DFT results

compound; case; method; remark; lowest single-hop barrier (charge +1, the proton moves to another O) [eV]
interstitial H in amorphous InGaZnO4 of low density (4.75 g/cm³); mean over 7 sites with 1 In + 2 Zn around the hydroxyl's O; hybrid DFT (HSE06); "a learned potential made the glass; not checked against measurements"; 0.77